Calculated properties

Q: What does LAK on r2SCAN geometries give for a Zn atom (bonded to 5 O; 3.86 Å from the defect) at an O vacancy holding one H (charge +1; as H on metal; the missing O was bonded to 3 Ga; nearest metals Ga at 1.7 Å, Ga at 2.7 Å, Ga at 2.8 Å, Ga at 3.1 Å and Ga at 3.4 Å) in amorphous Ga-Zn oxide (Ga:Zn = 5:1) (remark: such values missed their lab check; a learned potential made the glass)?
A: The ⁶⁷Zn NQCC (C_Q) is -11.2 MHz.

Task: estimate the RPBE//r2SCAN+rVV10 result for the etch step (*Ge)SiF3 + HF(g) → *GeH + SiF4(g) (HF breaking the last Si-Ge back bond) on Ge(111), with one H on each top Ge atom (1.25 nm² cell) (remark: not checked against measurements).
Answer: energy change on adsorption of the intact reactant (negative if bound) 0.03 eV, E(separated products) − E(separated reactants) -1.13 eV, energy of reaction from infinitely separated reactants to surface-bound products prior to desorption -1.01 eV and desorption energy of the gas-phase product -0.12 eV

Task: estimate the PBEsol on r2SCAN geometries result for the recoil ejection of AlF from the surface of initially bare α-Al2O3(0001), then modified (O replaced by 2 F: 10.2 per nm²) (kick along the outward normal to the group AlF as a whole with ligands that it shared with its neighbours, which has 1 Al-O, 3 Al-F and 1 F-Al bonds to the surface and whose Al lies 2.74 Å below the highest atom, 1.37 nm² cell at 0 K) (remark: not checked against measurements).
Answer: energy cost of removing a neutral AlF group with both fragment and surface held rigid 13.47 eV

Q: What does DFT (r2SCAN) give for the V_N–C complex in tetragonal Ta4N5 (I4/m, No. 87) (lowest in energy of the symmetry-distinct N sites, C–Ta coordination number 5)?
A: The energy quantum of the softest of the three localised carbon vibrations with the host held fixed is 61 meV, the second-lowest of the three local vibrational mode energies of C (host atoms fixed) is 92 meV and the highest of the three localised-mode energies of carbon (frozen host) is 99 meV.

Task: estimate the result of a mean-field microkinetic model on rev-vdW-DF2 (worse than guessing on published processes) for thermal ALD of Rh on Rh(100) from Rh(CH2CHCHCH2)Cp, then O2 (doses: 10 Pa for 2 s then 100 Pa for 10 s, with 5 s purges) (remark: this model missed its lab check; the precursor already loosens a ligand as it lands; the model has no sink for the precursor's carbon, so any that stays limits growth; saturation is unsure, as dense layers rebuild the surface; no growth of Rh, with solid RhO2 favoured; that may be false, as this functional puts deposition too far uphill; not yet steady).
Answer: net Rh growth per cycle at 100 °C 0.00 atoms/nm²

Task: estimate the r2SCAN+rVV10 result for nonpolar layered hexagonal AlN in which the layers are held flat, calcium substitutes for 12.5% of the cations and 4.17% of the nitrogen sites are left empty to compensate (zero pressure, one Al42Ca6N46 SQS) (remark: not checked against measurements).
Answer: relative energy with respect to the wurtzite phase 182.8 meV per formula unit

Task: estimate the hybrid DFT (HSE06) result for the F–Be complex (F_N–Be_Ga) in alpha-GaN (charge-state-specific ground-state geometry) (remark: not checked against measurements).
Answer: shift of the defect formation energy on -1.5% hydrostatic volume change, q = -1, Fermi level pinned at the valence band maximum -43 meV, shift of the defect formation energy on +1.5% hydrostatic volume change, q = -1, Fermi level pinned at the valence band maximum 31 meV, change in defect formation energy at -2% biaxial strain in the (001) plane for charge state -1, with the Fermi level at the VBM -178 meV, strain-induced shift in formation energy for the lowest-energy defect orientation, uniaxial stress along [100], -1% strain, q = -1, EF = E_VBM -194 meV and strain-induced shift in formation energy for the lowest-energy defect orientation, uniaxial stress along [100], +1% strain, q = -1, EF = E_VBM -86 meV

Task: estimate the PBEsol ΔSCF on r2SCAN+rVV10 geometries result for a surface Hf atom (bonded to 6 O, and to N of the adsorbate; 3.2 Å below the adsorbate-free surface's top heavy atom) beside intact adsorbed SiH3(NEt2) on non-crystalline HfO2 carrying 6.7 OH per nm² of surface (coverage = 0.84/nm2) (remark: its lab check passed, but had no case like this; one small patch, and a learned potential made the glass; less sure for a transition metal in a compound).
Answer: Hf 4f7/2 core-level shift with respect to the substrate line 0.28 eV

Task: estimate the HISS result for Sc replacing Al near the interface of an amorphous Al2O3 layer on amorphous InGa3Zn2O8 (0.1 Å into the amorphous InGa3Zn2O8 from interface 1, at a site bonded to 5 O, Fermi level at the VBM of amorphous InGa3Zn2O8, against hcp Sc and fcc Al) (remark: one site in one model; a hybrid's energy for a metal is a doubtful reference; not checked against measurements).
Answer: E_form(q = 0) -0.58 eV

Task: estimate the HSE06 (relaxed in HSE06) + transition-state theory with r2SCAN prefactors result for H interstitial in 5:1:6 (In:Ga:Zn) amorphous In-Ga-Zn oxide (average of all samples) (remark: a learned potential made the glass; the activation energy is too high, to judge by measurements).
Answer: log₁₀(D / cm² s⁻¹) in charge state +1 at 100 °C -15.5

Task: estimate the DFT (r2SCAN) result for the vacancy–B complex (V_C–B_Si) in 3C-SiC (F-43m, No. 216) (3C polytype, charge +1, C3v symmetry, local vibrational mode: the only one, mostly of atoms other than the defect's B, 2-fold degenerate, in a phonon gap) (remark: its lab check passed, but had no case like this).
Answer: harmonic frequency 696 cm-1 and harmonic LVM frequency for ¹⁰B instead of ¹¹B at the defect B site 698 cm-1

Q: What does RPBE give for a Ga adatom on Pt(100) (remark: the same calculation in r2SCAN+rVV10 missed its lab check on metal adatoms)?
A: The ΔE_ads from the free atom (negative = exothermic) is -4.354 eV.

Q: What does LAK on r2SCAN geometries give for an O vacancy (charge +1) in amorphous ternary oxide containing indium and gallium in a mole ratio of 1 to 2 (remark: not checked against measurements; a learned potential made the glass; such forms are almost never the stable ones; some sites may ionize in a larger cell)?
A: The SD of the complete ESR hyperfine pattern from In, Ga and H (28-site average) is 172.5 mT, the second-moment width √M2 of the whole EPR spectrum from In, Ga and H hyperfine couplings (lowest of 28 sites) is 48.5 mT, the maximum standard deviation of the full EPR spectrum due to In, Ga and H hyperfine coupling among 28 sites is 646.9 mT and the 1σ dispersion across 28 sites of the root-mean-square width of the complete electron paramagnetic resonance spectrum from In, Ga and H hyperfine couplings is 145.4 mT.

Task: estimate the B2GP-PLYP-D3(BJ)//ωB97X-D3(BJ) result for the gas-phase dissociative ionization e⁻ + TeMe(OSiMe3) → Te(OSiMe3)⁺ + CH3 + 2 e⁻ (remark: not checked against measurements).
Answer: thermochemical threshold Eth(0 K) 9.99 eV

Task: estimate the rev-vdW-DF2 result for NH2 on F-precovered Ru(0001) (11.8 F/nm²) (slab cell with a surface area of 1.02 nm²) (remark: this method missed its lab check on clean surfaces).
Answer: ΔEf [NH3(g)/H2(g) reference] -0.43 eV and E_ads − E_ads(clean surface), positive if weaker 0.32 eV

Task: estimate the DD-r2SCAN + one-dimensional multiphonon theory with HSE06 coupling result for Ir on Sn's site in rutile SnO2 (P42/mnm) (net spin 2 μB at charge +1 and 1 μB at charge 0) (remark: other routes probably dominate; depends on where the coupling is taken; such values missed their lab check badly, and real capture can be far faster).
Answer: σp(T = 300 K) for direct multiphonon capture of a hole at a defect of charge 0 1e-24 cm²

Task: estimate the r2SCAN+rVV10 result for monoclinic ZrO2, space group P21/c, with Sc on 12.5% and Mo on 6.25% of cation sites (zero pressure, one Zr26Sc4Mo2O64 SQS) (remark: not checked against measurements).
Answer: E − E_Pca2_1 -37.0 meV per formula unit

Task: estimate the PBEsol ΔSCF on r2SCAN+rVV10 geometries result for a C atom (bonded to 2 H, N and C; one of 2 alike) of intact adsorbed SiH3(NEt2) on bare (111)-oriented copper surface (coverage = 1.14/nm2) (remark: not checked against measurements).
Answer: core-level C 1s binding-energy shift (relative to C bonded to 2 H, N and C in gaseous SiH3(NEt2), after adding the adsorbate-free surface's work function) -0.87 eV

Q: What does RPBE on PBEsol geometries give for substitutional Au on the W site at the 1/2⟨111⟩ screw dislocation in cubic W (Im-3m, No. 229) (b = 1/2⟨111⟩, ξ ∥ ⟨111⟩, defect repeated periodically every 8.2 Å along the line) (remark: the same calculation in r2SCAN missed its lab check)?
A: The defect–dislocation binding energy, positive for attraction is 1.23 eV.

Task: estimate the HISS result for V_O near the interfaces of a Hf0.5Zr0.5O2/SiO2 bilayer on Si(001) (1.0 Å into the amorphous SiO2 from interface 4, the lower (001) face of Si against SiO2, at a site bonded to 2 Si, Fermi level at the VBM of Si, against O2 molecules) (remark: one site in one model; not checked against measurements).
Answer: E_form(q = +1) 6.13 eV and E_form(q = 0) 5.33 eV

Q: What does PBE0-D3(BJ)//ωB97X-D3(BJ) give for the gas-phase dissociative electron attachment e⁻ + Se(NH2)(OtBu) → Se(NH2)⁻ + OtBu (remark: not checked against measurements)?
A: The thermochemical threshold Eth(0 K) is 0.90 eV.

Task: estimate the HSE06 on r2SCAN+rVV10 geometries result for monoclinic ZrO2, space group P21/c, with Ba on 6.25% and W on 6.25% of cation sites (zero pressure, one Zr28Ba2W2O64 SQS) (remark: not checked against measurements).
Answer: E − E_Pca2_1 -48.4 meV per formula unit

Q: What does RPBE-D3//r2SCAN+rVV10 give for the BF3/m-ZrO2(-111) adsorption system, fluorinated surface with 18.0 fluorine atoms/nm² (molecularly adsorbed at 0.75 per nm²) (remark: not checked against measurements; the surface is metastable, as it has a lower form; a bond of the surface opens)?
A: The E_slab+ads − E_slab − E_ads,free is -0.03 eV.

Q: What does DFT (r2SCAN) give for a Si dangling bond (backed by three Si, a centre of the Pb family) with added OH near the interface of SiO2/Si0.75Ge0.25(110) strained to Si (1.0 Å from interface 1 on the Si0.75Ge0.25 side) (remark: one site in one model; its depth differs with its charge; this method missed its lab check)?
A: The d(O-H), q = 0 is 0.966 angstrom, the harmonic O-H stretch wavenumber, charge state 0 is 3729 cm-1, the anharmonic O–H stretching frequency, charge state 0 is 3536 cm-1, the harmonic ν(O-D) at q = 0 is 2715 cm-1 and the anharmonic O-D stretch wavenumber at charge state 0 is 2612 cm-1.

Task: estimate the RPBE on rescaled r2SCAN geometries result for a free-standing (100) nanofilm (thickness 0.69 nm) of tetragonal NbAs (I4_1md, No. 109) (4 atomic planes, ordered array of 2.4 N adatoms per nm² on the upper surface) (remark: this method missed its lab check on elements' work functions).
Answer: average work function of the top and bottom surfaces 4.59 eV

Q: What does r2SCAN+rVV10//rev-vdW-DF2 give for the reaction Ni(Me-amd)2* → Ni(CH3NC(CH3)NCH2)(Me-amd)* + H* on Ni/Si-terminated NiSi(111) precovered with 2.6 N(CH3)2 per nm² (1.54 nm² cell, Me-amd: N,N'-dimethylacetamidinate) (remark: the same calculation in rev-vdW-DF2 missed its lab check on clean surfaces' barriers; the surface itself rearranges; a bond is so stretched that an adsorbate may be little more than its pieces; the layer rearranges into a higher form than its reference, and a lower one may exist; only an estimate, as no saddle converged)?
A: The activation energy (Ea) relative to the adsorbed reactant state is 1.37 eV.

Task: estimate the G0W0@ωB97X-D3(BJ)//ωB97X-D3(BJ) result for gaseous RhCl(PF3)2 (name: chlorobis(trifluorophosphine)rhodium) (remark: not checked against measurements).
Answer: vertical ionization energy from occupied level 1 (counted from the HOMO, degenerate levels as one) 9.3 eV, vertical ionization energy from occupied level 2 (counted from the HOMO, degenerate levels as one) 9.7 eV, vertical ionization energy from occupied level 3 (counted from the HOMO, degenerate levels as one) 10.2 eV, vertical ionization energy from occupied level 4 (counted from the HOMO, degenerate levels as one) 10.6 eV, vertical ionization energy from occupied level 5 (counted from the HOMO, degenerate levels as one) 11.6 eV and vertical ionization energy from occupied level 6 (counted from the HOMO, degenerate levels as one) 11.7 eV

Task: estimate the ωB97M-V/SMD//B3LYP-D4 result for the first transition state for cleavage of the In–N bond in the InN cluster model InF2(H2O)-NHIn(OH)2(H2O) by HF2⁻ in aqueous solution (3 further explicit waters, etchant at 1 mol/L, a path on which the metal first binds the new group; at this point: In-F forms and In-O breaks).
Answer: WBI of the In–N bond to the leaving group 0.45, IAO atomic charge at the In centre 1.58 e, leaving-nitrogen IAO charge -1.01 e and Wiberg bond order of the In–F bond being formed 0.17

Task: estimate the HISS result for substitutional N on an O site with added H near the amorphous Al2O3/amorphous In3GaZn2O8 interface (a-In3GaZn2O8 side of interface 1, d = 2.4 Å) (remark: one site in one model; includes a wider rearrangement of the stack; the passivant doesn't stay bonded at the defect; not checked against measurements).
Answer: H binding energy at fixed charge state q = +1 (free-atom reference, positive = bound) 4.06 eV

Q: What does HSE06-D3(BJ)//r2SCAN+rVV10 give for the etch step (*Si)2(*SiH)Si• + SF4(g) → (*Si)2(*SiH)SiF + SF3(g) (the dangling bond taking F from SF4) on H-terminated Si(100)-(2×1) (one H per dimer atom) (A_cell = 1.18 nm²) (remark: not checked against measurements; its electronic state is in doubt)?
A: The energy of reaction from infinitely separated reactants to surface-bound products prior to desorption is -1.68 eV.

Q: What does TASK on r2SCAN+rVV10 geometries give for F-doped 2H-MoS2 (P63/mmc) with 1% of S sites substituted (3.7×10²⁰ cm⁻³) (bulk layered, fixed cell of the undoped crystal (r2SCAN+rVV10), periodic neutral dopants, mirror-only m site, SOC excluded) (remark: not checked against measurements; another form is close in energy, and other methods may prefer it; one dopant per cell can't show mixed charge states)?
A: The number of free charge carriers in the host bands per impurity atom is 0.00.

Q: What does DFT (r2SCAN) give for an In atom (bonded to 6 O at 2.13 to 2.29 Å) in amorphous ternary oxide containing indium and gallium in a mole ratio of 2 to 1 (defect-free, melt-quenched sample 6) (remark: such values missed their lab check, which had only other elements; a learned potential made the glass)?
A: The ¹¹⁵In C_Q is -94 MHz and the asymmetry parameter of the nuclear quadrupole interaction is 0.76.